Computed values

* (0001) Zn3Cu surface (No. 194), 6.4 Å film: GGA-PBE density of states within about 0.2 eV of the Fermi level 0.358 states/eV per atom
* VNbBiTaLi4O12 (No. 146): HSEsol calculated band gap 2.90 eV
* alpha-VSr2O4: r²SCAN (remark: doubtful: it includes the strain energy of another functional's geometry) formation energy -3.04 eV/atom
* (001) NaSb surface (No. 14), 5.6 Å film: GGA-PBEsol ionization energy 3.40 eV
* Cd7S5Se2 (No. 160), neutral selenium-on-sulfur antisite defect (site 1 of 5), 42-atom cell, from the pure elements: GGA-PBE formation energy 0.04 eV
* PbSi5C6 (No. 6), neutral vacant silicon site (site 3 of 5), 24-atom cell, from the pure elements: PET-OMAD-S (machine-learned potential) (remark: doubtful: the cell, or its vacuum, may be too small for this result) formation energy 5.98 eV
* boron nitride (No. 187), free-standing 2D crystal, 1 layer: LDA ionization energy 6.12 eV
* Pb3SnGe4Si4 (No. 1): GGA-PBE (remark: doubtful: it includes the strain energy of another functional's geometry) formation energy 0.21 eV/atom
* (11-20) CuBi surface (No. 194), 8.8 Å film: GGA-PBE surface energy 0.53 J/m2
* Sn3CSi20 (No. 156): MACE-MPA-0 (machine-learned potential) bulk modulus 74 GPa
* (110) zinc-blende SiGe surface (No. 216), 5.9 Å film, hydrogen-capped: r2SCANh calculated smallest direct gap 2.269 eV
* BiZnK (No. 129): r²SCAN lattice constant a 4.752 Å, lattice constant c 8.155 Å
* cadmium chloride (No. 166): PBEsol+D3 formation energy -1.25 eV/atom; vs measured: formation enthalpy -92.149 kcal/mol (298 K)
* Ti4W2NbMoSi8 (Amm2): GGA-PBEsol (remark: doubtful: it includes the strain energy of another functional's geometry) formation energy -0.43 eV/atom
* In4AlP2As3 (R3m), (11-20) surface, 8.5 Å film: PBE+D3(BJ) (remark: doubtful: it includes the strain energy of another functional's geometry) surface energy 0.71 J/m2
* Al4Se3S (No. 156), cadmium at the aluminum position (site 3 of 4), 1 in 16: HSEsol calculated widest gap near the Fermi level 1.186 eV, calculated gap between filled and empty levels 0.000 eV, largest spin moment on one atom 0.089 μB